Computed values

formula & space group & case & method & remark & result \\
\hline
LiEr3Hg2 & Cmmm & - & r2SCAN & - & density of states at the Fermi energy including spin-orbit interaction 0.88 per eV per atom \\
BaHfSi3O9 & P-6c2 & Nb substituting for Hf (Nb(Hf)) & r2SCAN with HSE06 band edges & - & emission bandwidth at 300 K for hole capture by a center of charge 0 0.80 eV \\
TiCu$_{2}$Rb$_{2}$S$_{4}$ & P4$_{2}$/mcm & F$_{\mathrm{S}}$ center & r2SCAN with HSE06 band edges & further charges may be stable & (+/0) donor level above the valence band 1.57 eV; (+/0) donor level below the conduction band 1.07 eV \\
garnet-type Zn$_{3}$Ca$_{3}$Te$_{2}$O$_{12}$ & - & Li$_{\mathrm{Zn}}$ center & r2SCAN with HSE06 band edges & further charges may be stable & emission bandwidth at 300 K for electron capture by a center of charge 0 0.68 eV \\
Cr3Si-type PtNb$_{3}$(111) & - & terminated by half a layer of Pt over 3 Nb & r2SCAN & - & surface energy γ 2.57 J m⁻² \\
zinc blende SiGe & - & As$_{\mathrm{Si}}$–C$_{\mathrm{Si}}$, an ordered alloy & HSE06 & As_Si–C_Si(+1) can rearrange into a lower defect; at or just beyond a band edge in HSE06 & (+/0) donor level above the valence band 1.09 eV; (+/0) donor level below the conduction band 0.00 eV \\
Mn$_{3}$CrP$_{6}$O$_{24}$ & R3 & - & r2SCAN+U & - & local magnetic moment on Cr 0.70 μ_B \\
ZnSe & - & N$_{\mathrm{Se}}$–V$_{\mathrm{Zn}}$ & HSE06 & the host may rearrange around N_Se–v_Zn(+1); N_Se–v_Zn can rearrange into a lower defect & net spin moment at charge +1 2 μ_B \\
Al$_{2}$Rh$_{4}$NiFe(101) & P4/mmm & terminated by half a layer of Rh over FeNi and, on the other side, terminated by half a layer of Rh over 2 Al & r2SCAN & - & mean surface excess energy per unit area 2.63 J m⁻²; isotropic part of the mean tensile surface stress 2.4 N/m \\
4H-SiC & P63mc & interstitial Ni & HSE06 & further charges may be stable & (2+/+) double donor level above the valence band 0.41 eV; (2+/+) double donor level below the conduction band 2.74 eV; (+/0) donor level above the valence band 0.67 eV; (+/0) donor level below the conduction band 2.47 eV \\
Cd$_{0.65}$Zn$_{0.35}$SnAs$_{2}$ & I$\bar{4}$2d & random substitutional alloy & r2SCAN+rVV10 & - & V/N 26.9 Å3/atom \\
orthorhombic BaSi2 & Pnma & As on Si's site, site 4c at 0.2 0.25 0.47, in the growth that favours it most & r2SCAN with HSE06 band edges & - & formation energy at the VBM for charge state +1 0.10 eV \\